strained cells' stresses (r2SCAN) predicts that Ca3Al2Sb4 (Pnnm) (temperature: 900, bands: hse06, carriers: holes, doping: 19) has a longitudinal elastic constant cl (input to AMSET) of 76 GPa.
strained cells' stresses (r2SCAN) gives Ag2MgGeTe4 (I-42m) (temperature: 600, bands: hse06, carriers: electrons, doping: 19) a longitudinal elastic constant cl (input to AMSET) of 61 GPa.
strained cells' stresses (r2SCAN) gives chalcopyrite CuBSe2 (I-42d) (temperature: 900, bands: hse06, carriers: electrons, doping: 19) a longitudinal elastic constant cl (input to AMSET) of 170 GPa.
strained cells' stresses (r2SCAN) predicts that Ba2SiSb2As2 (Fdd2) (temperature: 300, bands: hse06, carriers: electrons, doping: 19) has a longitudinal elastic constant cl (input to AMSET) of 63 GPa.
strained cells' stresses (r2SCAN+rVV10) predicts that ZnRh2Se4 (Fd-3m) (temperature: 600, bands: hse06, carriers: electrons, doping: 19) has a longitudinal elastic constant cl (input to AMSET) of 151 GPa.
strained cells' stresses (r2SCAN+rVV10) gives GeSiTe3 (P-3) (temperature: 600, bands: hse06, carriers: electrons, doping: 19) a longitudinal elastic constant cl (input to AMSET) of 29 GPa.
strained cells' stresses (r2SCAN) predicts that Y4C3 (I-43d) has a longitudinal elastic constant cl (input to AMSET) of 119 GPa.
strained cells' stresses (r2SCAN+rVV10) predicts that AcAs (Fm-3m) (temperature: 300, bands: hse06, carriers: electrons, doping: 19) has a longitudinal elastic constant cl (input to AMSET) of 122 GPa.
strained cells' stresses (r2SCAN+rVV10) gives ordered Mg0.5Cd0.5Sb2 (C2) a longitudinal elastic constant cl (input to AMSET) of 56 GPa.
strained cells' stresses (r2SCAN+rVV10) predicts that BaLaThCu3Sb4 (Cc) (temperature: 300, bands: hse06, carriers: holes, doping: 19) has a longitudinal elastic constant cl (input to AMSET) of 135 GPa.
strained cells' stresses (r2SCAN) predicts that KGaAs4 (Pnma) (temperature: 900, bands: hse06, carriers: holes, doping: 19) has a longitudinal elastic constant cl (input to AMSET) of 65 GPa.
strained cells' stresses (r2SCAN) predicts that demicheleite-(I) (bismuth thioiodide) (temperature: 900, bands: hse06, carriers: electrons, doping: 19) has a longitudinal elastic constant cl (input to AMSET) of 25 GPa.
strained cells' stresses (r2SCAN+rVV10) gives GaAsSe (R-3m) (temperature: 600, bands: hse06, carriers: electrons, doping: 19) a longitudinal elastic constant cl (input to AMSET) of 57 GPa.
strained cells' stresses (r2SCAN+rVV10) predicts that Rb2In6As4Se (Fmm2) (temperature: 600, bands: hse06, carriers: holes, doping: 19) has a longitudinal elastic constant cl (input to AMSET) of 63 GPa.
strained cells' stresses (r2SCAN+rVV10) gives Mg5Bi2Sb8 (I4122) (temperature: 900, bands: hse06, carriers: electrons, doping: 19) a longitudinal elastic constant cl (input to AMSET) of 51 GPa.
strained cells' stresses (r2SCAN+rVV10) gives CsSnSb (P63mc) (temperature: 600, bands: hse06, carriers: electrons, doping: 19) a longitudinal elastic constant cl (input to AMSET) of 44 GPa.
strained cells' stresses (r2SCAN) predicts that BePo (P63mc) (temperature: 900, bands: hse06, carriers: electrons, doping: 19) has a longitudinal elastic constant cl (input to AMSET) of 96 GPa.
strained cells' stresses (r2SCAN) gives pyrite-type zinc diselenide (temperature: 900, bands: hse06, carriers: electrons, doping: 19) a longitudinal elastic constant cl (input to AMSET) of 107 GPa.
strained cells' stresses (r2SCAN) gives La3Au3Bi4 (I-43d) (temperature: 900, bands: hse06, carriers: holes, doping: 19) a longitudinal elastic constant cl (input to AMSET) of 118 GPa.
strained cells' stresses (r2SCAN+U+rVV10) predicts that Ba2SrNi3O9 (R-3c) (temperature: 600, bands: hse06, carriers: electrons, doping: 19) has a longitudinal elastic constant cl (input to AMSET) of 202 GPa.
strained cells' stresses (r2SCAN) gives half-Heusler ZrPtSn (temperature: 300, bands: hse06, carriers: holes, doping: 19) a longitudinal elastic constant cl (input to AMSET) of 240 GPa.
strained cells' stresses (r2SCAN+D4) gives zirconium(II) iodide (P63/mmc) (temperature: 600, bands: hse06, carriers: electrons, doping: 19) a longitudinal elastic constant cl (input to AMSET) of 49 GPa.
strained cells' stresses (r2SCAN) predicts that Sc3InTe6 (R3) (temperature: 900, bands: hse06, carriers: holes, doping: 19) has a longitudinal elastic constant cl (input to AMSET) of 77 GPa.
strained cells' stresses (r2SCAN) predicts that CuAu-ordered GaAs0.5P0.5 has a longitudinal elastic constant cl (input to AMSET) of 150 GPa.
strained cells' stresses (r2SCAN+rVV10) gives cadmium diarsenide (Pna21) (temperature: 300, bands: hse06, carriers: holes, doping: 19) a longitudinal elastic constant cl (input to AMSET) of 82 GPa.
strained cells' stresses (r2SCAN+rVV10) gives ThZr6Ni7In3PbBi3 (R3) (temperature: 900, bands: hse06, carriers: electrons, doping: 19) a longitudinal elastic constant cl (input to AMSET) of 211 GPa.
strained cells' stresses (r2SCAN) gives Th2Ni2InBi (I-42d) (temperature: 900, bands: hse06, carriers: electrons, doping: 19) a longitudinal elastic constant cl (input to AMSET) of 159 GPa.
strained cells' stresses (r2SCAN) gives ordered Sn0.5Ge0.5Te (R3m) (temperature: 600, bands: hse06, carriers: electrons, doping: 19) a longitudinal elastic constant cl (input to AMSET) of 35 GPa.
strained cells' stresses (r2SCAN+U) gives Ag3Cu8AuO6 (C2/m) a longitudinal elastic constant cl (input to AMSET) of 94 GPa.
strained cells' stresses (r2SCAN+rVV10) predicts that MgCd2Sb6 (F222) (temperature: 600, bands: hse06, carriers: electrons, doping: 19) has a longitudinal elastic constant cl (input to AMSET) of 56 GPa.
strained cells' stresses (r2SCAN) predicts that TlAlO3 (Pnma) (temperature: 300, bands: hse06, carriers: electrons, doping: 19) has a longitudinal elastic constant cl (input to AMSET) of 339 GPa.
strained cells' stresses (r2SCAN) predicts that AgAu2Ge2Si3P6 (I-42m) (temperature: 900, bands: hse06, carriers: holes, doping: 19) has a longitudinal elastic constant cl (input to AMSET) of 151 GPa.